Calculated properties

formula & system & functional & mean electron mass [m_e] \\
\hline
cubic LiI & biaxially strained by -1.5% in the (001) plane & PBE+D3 & 0.52 \\